compound  case  theory  remark  result
clean RuAl(110)  surface Ru atom (bonded to 6 Al and 4 Ru, and to N of the adsorbate; level with the adsorbate-free surface's top heavy atom; one of 2 alike) beside reacted NF3 (split into N (on Al and Ru) and 3 × F (on Al and Ru)), θ = 1.00 nm⁻²  r2SCAN ΔSCF on r2SCAN+rVV10 geometries  its lab check passed, but had no case like this; its calibration, in a metal, may not carry over; other products may be lower  binding energy of the Ru 3d5/2 photoemission line (zero at the Fermi level, calibrated using one measured line) 279.33 eV
pristine Ru(0001)  surface Ru atom (bonded to H and 9 Ru, and to C and Hf of the adsorbate; 0.1 Å above the adsorbate-free surface's top heavy atom) beside reacted Hf(MeCp)2Me(OMe) (split into C13H17HfO (on Ru) and CH3 (on Ru)), θ = 0.63 nm⁻²  r2SCAN ΔSCF on r2SCAN+rVV10 geometries  its lab check passed, but had no case like this; other products may be lower  binding energy of the Ru 3d5/2 photoemission line (zero at the Fermi level, calibrated using one measured line) 279.71 eV; XPS chemical shift of Ru 3d5/2 from the substrate component -0.29 eV; initial-state part of BE(Ru 3d5/2) − BE(substrate Ru 3d5/2) -0.23 eV; core-hole screening contribution to the Ru 3d5/2 BE shift relative to the substrate signal -0.06 eV